Simulation summary

Calculations on orthorhombic SrMg2O3 (space group Immm, no. 71) with PBEsol yield a bulk modulus B0 of 120 GPa.